Computed values

formula & space group & case & method & remark & result \\
\hline
monoclinic HfO2 & P21/c & N on O's site next to Ti on Hf's site, charge +2, spin 1/2, on the O site with 3 Hf at a mean 2.08 Å, about C1 symmetry, nucleus: O with 1 N at 1.37 Å, 2 Hf at 2.23 to 2.26 Å and 1 Ti at 2.26 Å, 1.37 Å from the atom with the most spin & r²SCAN on HSE06 geometries & in a test radical the isotropic part was over 25% off the all-electron value & a$_{iso}$(¹⁷O) -22.0 MHz; axial component of the ¹⁷O hyperfine tensor, (A∥ − A$_{iso}$)/2 -19.5 MHz \\
reaction Mo((CH3)3CN)(N(CH3)2)2* → Mo(N(CH3)2)2* + (CH3)3CN* on Mo/Si-terminated tetragonal MoSi2(110) & - & - & harmonic transition-state theory on rev-vdW-DF2 & this method missed its lab check on barriers & log10 k$_f$(200 °C) in s⁻¹ 1.0; log10 k$_f$(300 °C) in s⁻¹ 3.1; log10 k$_f$(400 °C) in s⁻¹ 4.6; log10(k$_{rev}$/s⁻¹) at 300 °C, per site at unit coverages -3.5 \\